Computed values

TaMn4Ir (F-43m) was studied in r²SCAN, where its Fermi-level density of states g(E$_{F}$) in the presence of SOC equals 0.63 per eV per atom and its cohesive energy including spin-orbit coupling equals 4.59 eV atom⁻¹.
Within r²SCAN, Ir$_{3}$Pt (P4/mmm) is found to have a Fermi-level density of states g(E$_{F}$) in the presence of SOC of 1.00 per eV per atom and a cohesive energy including spin-orbit coupling of 6.04 eV atom⁻¹.
Within r²SCAN, Ag$_{5}$Au$_{5}$Sn$_{2}$ (C2/m) is found to have a Fermi-level density of states g(E$_{F}$) in the presence of SOC of 0.29 per eV per atom.
AlIr$_{2}$NiTi$_{3}$Zn$_{2}$ (Amm2) was studied in r²SCAN, where its Fermi-level density of states g(E$_{F}$) in the presence of SOC equals 0.64 per eV per atom and its cohesive energy including spin-orbit coupling equals 4.87 eV atom⁻¹.
AsTe (Fm$\bar{3}$m) was studied in r2SCAN+rVV10, where its Fermi-level density of states g(E$_{F}$) in the presence of SOC equals 0.48 per eV per atom.
Ca6Rh2Sn (Immm) was studied in r²SCAN, where its Fermi-level density of states g(E$_{F}$) in the presence of SOC equals 0.40 per eV per atom.
Within r²SCAN, Cu4AuAl (C2/m) is found to have a Fermi-level density of states g(E$_{F}$) in the presence of SOC of 0.30 per eV per atom.
BiIn$_{9}$Mg$_{2}$ (P4/mmm) was studied in r²SCAN, where its Fermi-level density of states g(E$_{F}$) in the presence of SOC equals 0.42 per eV per atom.
Within r²SCAN, IrNiW (Imm2) is found to have a Fermi-level density of states g(E$_{F}$) in the presence of SOC of 0.65 per eV per atom and a cohesive energy including spin-orbit coupling of 6.38 eV atom⁻¹.
ISV (P2$_{1}$/m) was studied in r2SCAN+rVV10, where its Fermi-level density of states g(E$_{F}$) in the presence of SOC equals 0.28 per eV per atom.
Within r2SCAN+rVV10, O$_{4}$RhTl$_{5}$ (C2/m) is found to have a Fermi-level density of states g(E$_{F}$) in the presence of SOC of 0.28 per eV per atom.
Within r²SCAN, AuCuMg3PtY3 (No. 174) is found to have a Fermi-level density of states g(E$_{F}$) in the presence of SOC of 0.74 per eV per atom.
Within r²SCAN, AlLa$_{2}$Pt$_{6}$Si (Pmmn) is found to have a Fermi-level density of states g(E$_{F}$) in the presence of SOC of 0.43 per eV per atom and a cohesive energy including spin-orbit coupling of 5.77 eV atom⁻¹.
Within r²SCAN, RhPd3Pt8 (P1) is found to have a Fermi-level density of states g(E$_{F}$) in the presence of SOC of 1.48 per eV per atom.
AuCa$_{3}$Pt$_{2}$ (Cmmm) was studied in r²SCAN, where its Fermi-level density of states g(E$_{F}$) in the presence of SOC equals 0.33 per eV per atom.
Within r²SCAN, Ga$_{3}$IrSr (I4mm) is found to have a Fermi-level density of states g(E$_{F}$) in the presence of SOC of 0.47 per eV per atom.
Ac$_{2}$CoSi$_{3}$ (Fmmm) was studied in r²SCAN, where its Fermi-level density of states g(E$_{F}$) in the presence of SOC equals 0.44 per eV per atom.
Hf2Fe3Pt (P63/mmc) was studied in r²SCAN, where its Fermi-level density of states g(E$_{F}$) in the presence of SOC equals 0.38 per eV per atom and its cohesive energy including spin-orbit coupling equals 5.63 eV atom⁻¹.
HfPdSi (P2$_{1}$/m) was studied in r²SCAN, where its Fermi-level density of states g(E$_{F}$) in the presence of SOC equals 0.24 per eV per atom.
Within r²SCAN, B$_{2}$RhTa$_{2}$ (P4/mbm) is found to have a Fermi-level density of states g(E$_{F}$) in the presence of SOC of 0.51 per eV per atom and a cohesive energy including spin-orbit coupling of 7.25 eV atom⁻¹.
Within r²SCAN, FeMg$_{14}$Sn (Amm2) is found to have a Fermi-level density of states g(E$_{F}$) in the presence of SOC of 0.39 per eV per atom.
Within r2SCAN+rVV10, Sb$_{2}$Se (P2/m) is found to have a Fermi-level density of states g(E$_{F}$) in the presence of SOC of 0.36 per eV per atom.
Within r²SCAN, Ir$_{5}$Mn (Amm2) is found to have a Fermi-level density of states g(E$_{F}$) in the presence of SOC of 1.01 per eV per atom and a cohesive energy including spin-orbit coupling of 5.97 eV atom⁻¹.
Within r²SCAN, Ge$_{2}$MnPt$_{7}$ (I4/mmm) is found to have a Fermi-level density of states g(E$_{F}$) in the presence of SOC of 0.44 per eV per atom.